AlIn (space group P4/mmm)
functional: PBE+D3(BJ)
average DOS within approximately ±0.4 eV of the Fermi level: 0.437 states/eV per atom

GaAlN2 (space group P3m1), +1% biaxial strain in the (11-20) plane
functional: PBE
volume per atom: 11.6 A^3/atom

orthorhombic O6Si2Sn (space group No. 21), under 12 GPa pressure
functional: PBE
electron effective mass m*: 0.51 m₀

zinc-blende SeZn
functional: r2SCANh
computed E_g^dir: 2.580 eV
experimental value: band gap = 2.58 eV (298 K, direct)